Calculated properties

Within PBEsol on HSE06 geometries, the Be-vacancy pair (BeGa–VAs) in zinc-blende GaAs [F-43m] (charge +1, spin 1/2, about Cs symmetry, nucleus: As with 4 Ga at 2.45 to 2.47 Å, 2.45 Å from the atom with the most spin) (remark: this charge is never the stable one) is found to have a CQ(⁷⁵As) of 23.6 MHz and a Voronoi spin population of the atom of 0.043 electrons.
Within HSE06, the As-As pair (AsGe–AsGe) in tetragonal GeO2 (charge +1, spin 1/2, about C2v symmetry, nucleus: As with 6 O at 1.88 to 2.01 Å, part of the defect and with the most spin) (remark: this charge is never the stable one) is found to have a CQ(⁷⁵As) of -31.2 MHz, a η_EFG of 0.35, a Voronoi spin population of the atom of 0.288 electrons, a s-projected spin magnetization within the atom's PAW sphere of 0.308 electrons, a p-projected spin magnetization within the atom's PAW sphere of 0.001 electrons and a d-projected spin magnetization within the atom's PAW sphere of -0.002 electrons.
The As-Be pair (AsN–BeGa) in hexagonal GaN (charge 0, spin 1/2, about Cs symmetry, nucleus: As with 1 Be at 2.28 Å and 3 Ga at 2.29 to 2.30 Å, part of the defect and with the most spin) was studied in DD-PBE0 on HSE06 geometries, where its CQ(⁷⁵As) equals 205 MHz and its Voronoi spin population of the atom equals 0.447 electrons.